We ran derived from HSE06, and from the study of self-trapping (r²SCAN, with the carrier's self-interaction removed), with any spin-orbit correction on RbPbPS₄ [P2₁2₁2₁] and found that its calculated separation of the self-trapped hole level from the CBM (any SOC correction included in the gap) is 1.66 eV.

When rubidium rhodizonate [C2/m] is calculated with derived from HSE06, and from the study of self-trapping (r²SCAN, with the carrier's self-interaction removed), with any spin-orbit correction, the calculated separation of the self-trapped hole level from the CBM (any SOC correction included in the gap) is 0.50 eV.